DFT results

With r2SCAN meta-GGA, we obtain for a P_Se center in SrSe2 (No. 15) (1 in 16) a calculated widest gap near the Fermi level of 0.645 eV and a calculated gap between filled and empty levels of 0.645 eV.
Calculations on Hf2VS4Te2 (No. 12) with rVV10 (remark: without LO-TO splitting) yield a highest zone-center phonon frequency of 333 cm-1.
Calculations on a neutral V_S center (4-fold site) in Nb4GaS8 (No. 216) (26-atom cell) with DFT (PBEsol) yield a largest shift of a host atom of 0.621 Å.
Calculations on a neutral Al_Hf center in Hf3RhCoCuAl3 (No. 174) (27-atom cell) with MS0 yield a density of states within about 0.4 eV of the Fermi level of 0.426 states/eV per atom.
With MACE-MPA-0 (machine-learned potential), we obtain for a neutral V_Ag center in Ba8RhPtAg2 (No. 10) (24-atom cell, from the pure elements) a formation energy of 0.35 eV.
With r2SCAN meta-GGA, we obtain for Sc substituting for Zr in ZrS (P4/nmm) (1 in 16) a density of states within about 0.4 eV of the Fermi level of 0.567 states/eV per atom.
Calculations on a free-standing 2D crystal of TaWS3Se (No. 8) (1 layer) with r2SCAN+D3(BJ) yield a density of states within about 0.2 eV of the Fermi level of 0.431 states/eV per atom.
With rVV10, we obtain for a neutral O vacancy (site 6 of 8) in CdSn6ZnO8 (Pm) (32-atom cell) a density of states within about 0.4 eV of the Fermi level of 0.116 states/eV per atom.
Calculations on In2Al5GeSb6 (No. 1) (close pair) with vdW-DF2 (remark: doubtful: it includes the strain energy of another functional's geometry) yield an interaction energy of the pair (negative for attraction) of 0.063 eV.
Calculations on an ordered Cd0.2Hg0.4Zn0.4Se(1 0 0) slab (No. 44) (4.2 Å film) with r2SCAN meta-GGA yield an ionization energy of 5.51 eV.
With PET-OMat-S (machine-learned potential), we obtain for a Sc2TiZn6(10-10) slab (No. 191) (19.2 Å film) a surface energy of 1.34 J/m2.
With DFT (PBEsol), we obtain for a film with its surfaces parallel to the (101) planes of CuInSn (about 11 Å thick ({111} on the underlying cubic axes), with Au for the outermost In) a mean distance to the nearest neighbour of 2.664 Å, a height between the outermost atoms of 9.221 Å and a distance from a replaced site to the nearest atom of the rest of the film of 2.613 Å.
Calculations on In substituting for Au in CaAuZn3 (C2/c) (1 in 6) with DFT-LDA yield a density of states within about 0.4 eV of the Fermi level of 0.447 states/eV per atom.
Calculations on ordered IrSbSe0.75S0.25 (No. 146) with DFT (PBEsol) yield a volume of 19.3 Å³/atom.
With r2SCAN meta-GGA, we obtain for a HfIrGe(10-10) slab (No. 186) (11.0 Å film) (remark: doubtful: the cells may differ in a second way, such as a distortion that only some of them made, so their differences needn't come from the stated change) a surface energy of 1.95 J/m2.
Calculations on a neutral Mo_Ir center (site 2 of 2) in VMoIr6 (No. 187) (24-atom cell) with DFT-LDA yield a density of states within about 0.4 eV of the Fermi level of 0.600 states/eV per atom.
Calculations on a Nb2C(11-20) slab (No. 164) (4.7 Å film) with r2SCAN meta-GGA yield a mean distance to the nearest neighbour of 2.095 Å, a distance between the film's outermost nuclei of 2.950 Å and a shortest distance between two atoms of 2.062 Å.
Calculations on MgCdZn4O6 (Cmmm) with MACE-MPA-0 (machine-learned potential) yield a formation energy of -1.57 eV/atom.
With DFT (PBEsol), we obtain for ordered MgSe0.5Te0.5 (No. 166) a formation energy of -1.02 eV/atom.
With DFT (PBEsol), we obtain for ordered Hf3Nb3Sn0.5Si1.5 (No. 148) a volume of 18.0 Å³/atom.
With DFT (PBEsol), we obtain for Co3IrAl4 (No. 47) a bulk modulus of 206 GPa.
Calculations on Sr2LaTaO6 (No. 12) with WC yield a volume of 15.0 Å³/atom.
Calculations on LaBS3 (No. 11) with DFT (PBEsol) yield a lowest optical phonon at the zone centre (negative if imaginary) of 32.27 cm⁻¹.
Calculations on KNa3OBr2 (No. 71) with DFT (PBEsol) yield a mean electron effective mass of 0.33 m_e.
With DFT (PBEsol), we obtain for LuCu2Si2 (No. 139) a density of states within about 0.2 eV of the Fermi level of 0.205 states/eV per atom.
Calculations on FeCo2NiSe6 (R3) with r2SCAN-L yield a density of states within about 0.4 eV of the Fermi level of 0.631 states/eV per atom.
With optPBE-vdW, we obtain for the (11-20) surface of SrRhZnIn (R3m) (6.6 Å film) a work function of 3.59 eV.
With r2SCAN meta-GGA, we obtain for Sr2Zn3InAl4 (No. 115) a lattice constant a of 4.382 Å and a lattice constant c of 11.25 Å.
Calculations on a neutral Te vacancy (4-fold site) in NbCoTe2 (P3m1) (36-atom cell, from the pure elements) with DFT-LDA (remark: doubtful: it includes the strain energy of another functional's geometry) yield a formation energy of 2.83 eV.
With optB88-vdW, we obtain for a Ba2As(1 0 0) slab (No. 139) (7.4 Å film) a density of states within about 0.2 eV of the Fermi level of 0.664 states/eV per atom.
Calculations on an ordered Mg0.25Zn0.75O(1 1 0) slab (No. 63) (11.0 Å film) with DFT-LDA (remark: doubtful: it includes the strain energy of another functional's geometry) yield a surface energy of 0.93 J/m2.
With PET-MAD-S 1.6 (machine-learned potential), we obtain for Ga2NP (No. 8) a volume of 15.5 Å³/atom.